crystal	system	functional	remark	result
gadolinium-doped ZrO₂ in the polar Pca2_1 phase, Gd on 6.25% of cation sites with compensating V_O on 1.56% of O sites	single-domain (001) epitaxial film at -2% in-plane biaxial strain, single Zr₃₀Gd₂O₆₃ SQS, 1 ∥ long axis, 3 ∥ polarization defined relative to the fluorite phase	GGA-PBEsol	not checked against measurements	elastic constant C11 343 GPa; elastic constant C22 381 GPa; elastic constant C33 405 GPa; elastic constant C23 153 GPa; elastic constant C13 125 GPa; elastic constant C12 195 GPa
AlMe3 adsorbed on GaAs(110), with one OH on each top Ga and one H on each top As	coverage 0.74 per nm², reacted: split into AlC2H7O (with OH from the surface, unbound) and CH3 (on Ga), 1 Al-C bond opened	r²SCAN+rVV10	not checked against measurements; counts from the monomer, though the vapour can be largely dimers; the surface is metastable, as it has a lower form; other products may be lower	reactive adsorption energy from the gas (negative if exothermic) -2.12 eV
Ti(CH₂)(CH₃) on the Si-terminated C49-TiSi₂(021) surface (a < c < b)	-	optB88-vdW//rev-vdW-DF2	the same calculation in rev-vdW-DF2 missed its lab check	formation energy (against Ti(s), CH4(g) and H2(g)) 0.21 eV
amorphous SiO₂ with 4.1 OH/nm²	bis(ethylcyclopentadienyl)ruthenium adsorbed on a full inhibitor layer of (diethylamino)trimethylsilane (bound by SiMe3(NEt2) + H* → SiC3H9* + C4H11N; 2.8 per nm²), 1.45 nm² periodic slab model	transition-state theory on r²SCAN+rVV10	not checked against measurements; one patch of a glass that a learned potential made; the slab has a lower form; with estimated vibrations	log10 of the rate constant of molecular desorption in s⁻¹ (150 °C) 12.3
amorphous indium zinc oxide with an atomic In:Zn ratio of 2:1	O atom (bonded to 2 In and 2 Zn; to 2 In and 1 Zn without the defect; 3.75 Å from the defect) at interstitial H (charge -1; as a hydroxyl; nearest metals Zn at 2.6 Å, In at 2.7 Å, In at 2.8 Å, Zn at 2.9 Å and In at 3.1 Å)	r²SCAN	not checked against measurements; a learned potential made the glass; it may ionize in a larger cell; metals trap two of the electrons, and in HSE06 such forms are almost never as stable as charge +1; without the cell's charged background, about 0.2 eV higher per unit of positive charge; with the core hole its sign may differ	initial-state O 1s binding-energy shift (relative to its element's mean in the defect-free film) -0.35 eV; initial-state O 1s binding-energy shift (relative to the same atom without the defect) 0.10 eV
amorphous Al₂O₃ with 7.2 OH/nm²	reaction Mo(CO)6 → Mo(CO)5* + CO at a full inhibitor layer of benzotriazole (bound by benzotriazole + OH* → C6H4N3* + H2O; 3.6 per nm²), in-plane cell area 1.11 nm², pressure of the gas 10 Pa	transition-state theory on r²SCAN+rVV10	not checked against measurements; from a constrained structure, not a true saddle; one patch of a glass that a learned potential made; the final products' energy is unknown; the slab has a lower form; with estimated vibrations	log10 of the net rate per site in s⁻¹, ignoring competing reactions (150 °C) -63.4; log10 of the net rate per site in s⁻¹, ignoring competing reactions (250 °C) -51.4; log10 of the net rate per site in s⁻¹, ignoring competing reactions (350 °C) -43.2
hydroxylated (1̄11) surface of monoclinic HfO₂, bearing 2.3 terminal and 2.3 bridging OH groups per square nanometre	reaction O-H* + SiMe3(NEt2) → O-SiMe3* + HNEt2 (first ligand exchange), 1.31 nm² simulation cell	r²SCAN+rVV10	-	zero-point correction to the activation barrier (from the adsorbed state) 0.03 eV; zero-point correction to the transition-state energy (relative to the separated reactants) 0.02 eV; zero-point correction to the adsorption energy before reaction 0.00 eV; zero-point correction to the reaction energy (from the separated reactants to the separated products) 0.04 eV
gas-phase reaction WCl(OiPr)5 → WCl(OiPr)4 + OiPr	-	r²SCAN-D4//PBE0-D3(BJ)	not checked against measurements	bond dissociation enthalpy at 298 K 333.7 kJ/mol
bare Ru(0001) slab	tetrakis(ethylmethylamido)hafnium adsorbed on a full inhibitor layer of 3-hexyne (bound by hexyne → C6H9* + ½ H2; 3.2 per nm²), less one molecule per cell,, 1.57 nm² periodic slab model	r²SCAN+rVV10	-	shortest distance from the molecule's H to an inhibitor's H 2.23 Å; height of the precursor's Hf above the undisturbed layer's top heavy atom 3.7 Å; net Bader charge of the adsorbed molecule 0.00 e
amorphous indium zinc oxide with an atomic In:Zn ratio of 1:3	O atom (bonded to 1 In and 3 Zn at 1.93 to 2.15 Å), quenched sample no. 1, free of defects	HSE06 on r²SCAN geometries	such values missed their lab check; a learned potential made the glass	quadrupole coupling C_Q of ¹⁷O 1.90 MHz
vanadium- and nitrogen-doped TiO₂ anatase (2 V in place of titanium and 2 N in place of oxygen in 8 formula units)	lowest-energy config. found, stress = 0, SG P21, ideal anatase axes, a ≤ b, single domain, const. strain, T = 0 K	GGA-PBEsol	the same calculation in r2SCAN+rVV10 missed its lab check; the cell is polar, so this may be a frozen ferroelectric's response	lowest principal static permittivity 27.7; middle principal static permittivity 48.6; highest principal static permittivity 54.4
CH₃⁻ + CH₂I fragmentation channel in DEA to gaseous C₂H₅I	parent molecule: iodoethane	CCSD(T)//ωB97X-D3(BJ)	not checked against measurements	thermochemical threshold energy at 0 K 3.72 eV
non-defect Hf-O bond near the interface of a-InGa₃Zn₂O₈ covered by a-HfO₂	1.6 Å into the amorphous HfO2 from interface 2, total charge 0, reaction: Hf-O + HF → Hf-F + H-O	HSE	one path at one site in one model; the start was held apart, and is no minimum; not checked against measurements	reaction energy (final less initial state) -1.14 eV
reaction of HCl with Si(OSiH₃)₂(OH)–OSiH₃ (model compound for SiO₂) that cleaves the Si–O linkage in aqueous solution	3 additional explicit water molecules, 1 M preassociated etchant, direct pathway without adduct formation	PBE0-D3(BJ)/SMD//B3LYP-D4	this method missed its lab check	Gibbs energy of the reactant complex relative to the separated reactants (25 °C) 19.3 kJ/mol; Gibbs energy of the transition state relative to the separated reactants (Si-Cl forms, Si-O breaks and 2 H transfers, 25 °C) 95.5 kJ/mol; Gibbs energy of the product complex relative to the separated reactants (25 °C) 59.8 kJ/mol
3-atom iridium cluster on the (111) surface of rhodium	lowest-energy structure found, unreacted with the surface	r²SCAN+rVV10	this method missed its lab check; the slab's magnetism may be an artefact	binding energy per atom against isolated adatoms (positive if bound) 0.73 eV; energy to detach one atom as an isolated adatom 1.31 eV; energy per atom relative to the bulk metal 1.69 eV; binding energy per atom against free atoms (positive if bound) 5.89 eV
amorphous InGaZnO₄	O atom (neighbours Zn at 1.89 Å (which has 4 O), In at 2.14 Å (6 O), Zn at 2.20 Å (5 O), In at 2.21 Å (6 O)), quenched sample no. 3, free of defects	r²SCAN	not checked against measurements; a learned potential made the glass	initial-state O 1s binding-energy shift (relative to its element's mean in the defect-free film) -0.51 eV